* Ag2 Rh3 Sb1 (P3̄m1, No. 164), (0001) in-plane biaxial strain of +2.4%: r²SCAN lattice constant a 4.576 Å, lattice constant c 5.397 Å, density 10.96 g/cm³, mean distance to the nearest neighbour 2.693 Å, shortest distance from Ag to its first shell of neighbours 2.690 Å, longest distance from Ag to its first shell of neighbours 3.295 Å
* Ba1 O6 Pt1 Te1 (P312, No. 149): AM05 (remark: doubtful) hole mass (harmonic mean over directions) 3.833 m_e
* C1 La2 N2 O2 (P3̄m1, No. 164): PBEsol lattice constant a 3.968 Å, lattice constant c 8.322 Å, density 5.120 g/cm³, mean distance to the nearest neighbour 1.888 Å
* Ga2Al2TeS3Se2 (P1): evGW@r²SCAN calculated smallest direct gap 3.703 eV
* Ca5 S4 Se1 (C2/m, No. 12): HSE06 volume 23.7 Å³ per atom
* Co2 Mn1 Pd1 (P4mm, No. 99), at 3 GPa: r²SCAN+rVV10 net magnetic moment 1.95 μB per atom
* Ba2 O6 Se1 Sr1 (Fm3̄m, No. 225), in the Ba₂CaSeO₆ lattice: HSE06 calculated smallest direct gap 5.333 eV
* Al2 Fe1 Ir2 Pd1 Ti2 (P4̄m2, No. 115): LAK density of states within about 0.2 eV of the Fermi level 0.411 states/eV per atom, spin polarisation near the Fermi level 20.69 %, largest spin moment on one atom 1.947 μB